Computed values

[PET-OMat-S+D3(BJ) (machine-learned potential)] In4Se5S (space group Cm), -2.4% uniaxial strain along [010]: volume = 24.7 Å³/atom
[HSE06 hybrid DFT] ZrRuAg2 (space group I4/mmm): lowest optical phonon at the zone centre (negative if imaginary) = 111.9 cm⁻¹
[PET-OMat-S (machine-learned potential)] ZnAl2Se3S (space group Cm): shear modulus (Hill average) = 28.12 GPa, Young's modulus (Hill average) = 70.14 GPa, highest zone-centre vibration of the computed cell = 417.9 cm⁻¹, energy of mixing from ZnAl2Se4 and ZnAl2S4 in the P-42m structure = 4.790 meV/atom, Poisson's ratio (Hill average) = 0.247, longitudinal speed of sound in a polycrystal = 4.640 km/s
[DFT-LDA] ordered Al0.25Ga0.75O (space group C2): mean electronic relative permittivity = 4.607, long-wavelength refractive index (mean over directions) = 2.147